First-principles data

We ran HSE06 ΔSCF on r2SCAN+rVV10 geometries on an O atom (in C2H3O2; bonded to C, and to Si of the surface) of reacted acetic acid (split into C2H3O2 (on Si) and H (on O)) on amorphous SiO₂ after drying, with 1.4 free OH/nm² and exposed, strained Si centers (coverage 0.69 per nm²) (remark: not checked against measurements; one small patch, and a learned potential made the glass; the surface is metastable, as it has a lower form; other products may be lower) and found that its O 1s binding energy shift relative to O bonded to C in gas-phase AcOH is 0.99 eV. We ran r2SCAN ΔSCF on Ca incorporated on the Al sublattice in alpha-Al₂O₃ (charge -1, atom: O with 3 Al at 1.79 to 1.91 Å and 1 Ca at 2.08 Å, 2.1 Å from the defect) (remark: such values missed their lab check) and found that its EB(O 1s) − EB(O 1s, perfect crystal) is -1.09 eV, its initial-state component of the oxygen 1s XPS chemical shift, referenced to the defect-free host is -1.19 eV and its final-state term of the O 1s CLS (referenced to the defect-free bulk) is 0.10 eV. We ran HSE06 ΔSCF on r2SCAN geometries on P incorporated on the O sublattice in InGaZnO₄ [P2/m] (Ga and Zn ordered in rows, charge +1, on the O site with 2 Ga at 1.90 Å and 2 Zn at 1.99 to 2.34 Å, atom: O with 1 P at 1.71 Å and 1 In at 2.13 Å, 1.7 Å from the defect) (remark: such values missed their lab check) and found that its O 1s BE shift referenced to the same crystallographic site in the pristine host is 1.30 eV and its O 1s core-level shift with respect to the site-averaged pristine bulk value is 1.06 eV. When an O atom (bonded to 4 Al at 1.78 to 2.05 Å; 3.1 Å into the amorphous Al2O3 from the interface) in a stack of a-Al₂O₃/ML-WSe₂ is calculated with r2SCAN ΔSCF on HSE06+D3(BJ) geometries (remark: atoms' shifts narrowly missed their lab check; one small model of the interface), the O 1s XPS peak shift towards higher binding energy from the average position inside the amorphous Al₂O₃ is -0.53 eV.